Simulation summary

r2SCAN + spin-orbit coupling gives electrons in Li3AuO3 (P42/mnm) a Seebeck coefficient (1e+18 cm⁻³ doping, 600 K) of -726 μV K⁻¹, a Seebeck coefficient (1e+19 cm⁻³ doping, 600 K) of -528 μV K⁻¹, a Seebeck coefficient (1e+20 cm⁻³ doping, 600 K) of -332 μV K⁻¹ and a Seebeck coefficient (1e+21 cm⁻³ doping, 600 K) of -148 μV K⁻¹. r2SCAN + spin-orbit coupling predicts that holes in Ag2CdSiTe2Se2 (C2) (remark: The undoped crystal's own electrons and holes change the coefficient by 10 μV/K or more up to 10¹⁹ per cm³ at 900 K, and the second set's often at heavier doping and lower temperature too. Those values hang on the gap, and on giving electrons and holes the same relaxation time. r2SCAN usually makes a gap too narrow. HSE06 gives these bands a gap of 1.18 eV) has a Seebeck coefficient (1e+18 cm⁻³ doping, 600 K) of 660 μV K⁻¹, a Seebeck coefficient (1e+19 cm⁻³ doping, 600 K) of 465 μV K⁻¹, a Seebeck coefficient (1e+20 cm⁻³ doping, 600 K) of 279 μV K⁻¹ and a Seebeck coefficient (1e+21 cm⁻³ doping, 600 K) of 116 μV K⁻¹. r2SCAN + spin-orbit coupling predicts that holes in 4H-SnS2 (#186) has a Seebeck coefficient (1e+18 cm⁻³ doping, 600 K) of 787 μV K⁻¹, a Seebeck coefficient (1e+19 cm⁻³ doping, 600 K) of 588 μV K⁻¹, a Seebeck coefficient (1e+20 cm⁻³ doping, 600 K) of 391 μV K⁻¹ and a Seebeck coefficient (1e+21 cm⁻³ doping, 600 K) of 202 μV K⁻¹. HSE06 + spin-orbit coupling predicts that electrons in Ca3Te2S (P-3m1) has a Seebeck coefficient (1e+18 cm⁻³ doping, 600 K) of -576 μV K⁻¹, a Seebeck coefficient (1e+19 cm⁻³ doping, 600 K) of -378 μV K⁻¹, a Seebeck coefficient (1e+20 cm⁻³ doping, 600 K) of -190 μV K⁻¹ and a Seebeck coefficient (1e+21 cm⁻³ doping, 600 K) of -58 μV K⁻¹. HSE06 + spin-orbit coupling gives holes in HfS2 (#11) a Seebeck coefficient (1e+18 cm⁻³ doping, 600 K) of 637 μV K⁻¹, a Seebeck coefficient (1e+19 cm⁻³ doping, 600 K) of 440 μV K⁻¹, a Seebeck coefficient (1e+20 cm⁻³ doping, 600 K) of 254 μV K⁻¹ and a Seebeck coefficient (1e+21 cm⁻³ doping, 600 K) of 121 μV K⁻¹. HSE06 + spin-orbit coupling gives holes in trigonal Li2ZrF6 (remark: The holes are so heavy that they may hop rather than move in bands, which the calculation assumes) a Seebeck coefficient (1e+18 cm⁻³ doping, 600 K) of 951 μV K⁻¹, a Seebeck coefficient (1e+19 cm⁻³ doping, 600 K) of 753 μV K⁻¹, a Seebeck coefficient (1e+20 cm⁻³ doping, 600 K) of 554 μV K⁻¹ and a Seebeck coefficient (1e+21 cm⁻³ doping, 600 K) of 357 μV K⁻¹. HSE06 + spin-orbit coupling predicts that holes in GeAsTe3 (#162) has a Seebeck coefficient (1e+18 cm⁻³ doping, 600 K) of 520 μV K⁻¹, a Seebeck coefficient (1e+19 cm⁻³ doping, 600 K) of 413 μV K⁻¹, a Seebeck coefficient (1e+20 cm⁻³ doping, 600 K) of 218 μV K⁻¹ and a Seebeck coefficient (1e+21 cm⁻³ doping, 600 K) of 61 μV K⁻¹. r2SCAN + spin-orbit coupling predicts that holes in MoO2Br2 (#9) (remark: The undoped crystal's own electrons and holes change the coefficient by 10 μV/K or more up to 10¹⁸ per cm³ at 900 K, and the second set's often at heavier doping and lower temperature too. Those values hang on the gap, and on giving electrons and holes the same relaxation time. r2SCAN usually makes a gap too narrow. HSE06 gives these bands a gap of 1.98 eV) has a Seebeck coefficient (1e+18 cm⁻³ doping, 600 K) of 711 μV K⁻¹, a Seebeck coefficient (1e+19 cm⁻³ doping, 600 K) of 514 μV K⁻¹, a Seebeck coefficient (1e+20 cm⁻³ doping, 600 K) of 320 μV K⁻¹ and a Seebeck coefficient (1e+21 cm⁻³ doping, 600 K) of 147 μV K⁻¹. HSE06 + spin-orbit coupling predicts that holes in Ba6OSe3S2 (#12) has a Seebeck coefficient (1e+18 cm⁻³ doping, 600 K) of 644 μV K⁻¹, a Seebeck coefficient (1e+19 cm⁻³ doping, 600 K) of 447 μV K⁻¹, a Seebeck coefficient (1e+20 cm⁻³ doping, 600 K) of 264 μV K⁻¹ and a Seebeck coefficient (1e+21 cm⁻³ doping, 600 K) of 127 μV K⁻¹. HSE06 + spin-orbit coupling predicts that holes in AgHgSBr (#51) has a Seebeck coefficient (1e+18 cm⁻³ doping, 600 K) of 762 μV K⁻¹, a Seebeck coefficient (1e+19 cm⁻³ doping, 600 K) of 564 μV K⁻¹, a Seebeck coefficient (1e+20 cm⁻³ doping, 600 K) of 366 μV K⁻¹ and a Seebeck coefficient (1e+21 cm⁻³ doping, 600 K) of 169 μV K⁻¹. r2SCAN + spin-orbit coupling gives electron transport in Rb2P3 (#69) (remark: The undoped crystal's own electrons and holes change the coefficient by 10 μV/K or more up to 10¹⁸ per cm³ at 900 K, and the second set's often at heavier doping and lower temperature too. Those values hang on the gap, and on giving electrons and holes the same relaxation time. r2SCAN usually makes a gap too narrow. HSE06 gives these bands a gap of 1.35 eV) a Seebeck coefficient (1e+18 cm⁻³ doping, 600 K) of -556 μV K⁻¹, a Seebeck coefficient (1e+19 cm⁻³ doping, 600 K) of -360 μV K⁻¹, a Seebeck coefficient (1e+20 cm⁻³ doping, 600 K) of -182 μV K⁻¹ and a Seebeck coefficient (1e+21 cm⁻³ doping, 600 K) of -83 μV K⁻¹. r2SCAN + spin-orbit coupling predicts that holes in Sr2ZrO4 (#55) has a Seebeck coefficient (1e+18 cm⁻³ doping, 600 K) of 768 μV K⁻¹, a Seebeck coefficient (1e+19 cm⁻³ doping, 600 K) of 570 μV K⁻¹, a Seebeck coefficient (1e+20 cm⁻³ doping, 600 K) of 372 μV K⁻¹ and a Seebeck coefficient (1e+21 cm⁻³ doping, 600 K) of 183 μV K⁻¹. r2SCAN + spin-orbit coupling predicts that holes in Sr3Ca3As4P2 (#189) (remark: The undoped crystal's own electrons and holes change the coefficient by 10 μV/K or more up to 10¹⁹ per cm³ at 600 K and up to 10²⁰ at 900 K, and the second set's often at heavier doping and lower temperature too. Those values, of which some even have their sign reversed, hang on the gap, and on giving electrons and holes the same relaxation time. r2SCAN usually makes a gap too narrow. HSE06 gives these bands a gap of 0.65 eV) has a Seebeck coefficient (1e+18 cm⁻³ doping, 600 K) of -55 μV K⁻¹, a Seebeck coefficient (1e+19 cm⁻³ doping, 600 K) of 303 μV K⁻¹, a Seebeck coefficient (1e+20 cm⁻³ doping, 600 K) of 169 μV K⁻¹ and a Seebeck coefficient (1e+21 cm⁻³ doping, 600 K) of 59 μV K⁻¹. HSE06 + spin-orbit coupling predicts that electron transport in Ba2InAsS5 (#36) has a Seebeck coefficient (1e+18 cm⁻³ doping, 600 K) of -640 μV K⁻¹, a Seebeck coefficient (1e+19 cm⁻³ doping, 600 K) of -442 μV K⁻¹, a Seebeck coefficient (1e+20 cm⁻³ doping, 600 K) of -246 μV K⁻¹ and a Seebeck coefficient (1e+21 cm⁻³ doping, 600 K) of -58 μV K⁻¹. HSE06 + spin-orbit coupling predicts that electron transport in YAgSe2 (#113) has a Seebeck coefficient (1e+18 cm⁻³ doping, 600 K) of -482 μV K⁻¹, a Seebeck coefficient (1e+19 cm⁻³ doping, 600 K) of -289 μV K⁻¹, a Seebeck coefficient (1e+20 cm⁻³ doping, 600 K) of -141 μV K⁻¹ and a Seebeck coefficient (1e+21 cm⁻³ doping, 600 K) of -93 μV K⁻¹. HSE06 gives holes in KErO2 (#166) a Seebeck coefficient (1e+18 cm⁻³ doping, 600 K) of 821 μV K⁻¹, a Seebeck coefficient (1e+19 cm⁻³ doping, 600 K) of 622 μV K⁻¹, a Seebeck coefficient (1e+20 cm⁻³ doping, 600 K) of 426 μV K⁻¹ and a Seebeck coefficient (1e+21 cm⁻³ doping, 600 K) of 239 μV K⁻¹.